PBEsol+DMFT gives Sb substituting for Si in V5Si3 [P63/mcm] (1 in 12) a largest screened d-shell local moment in the paramagnetic phase of 0.388 μ_B and a largest unscreened (instantaneous) d-shell local moment of 1.960 μ_B.
PBEsol+DMFT predicts that Ti2V2Mn [I4/mmm] has a largest screened d-shell local moment in the paramagnetic phase of 0.308 μ_B, a largest unscreened (instantaneous) d-shell local moment of 1.927 μ_B and a mass enhancement m*/m of 1.312.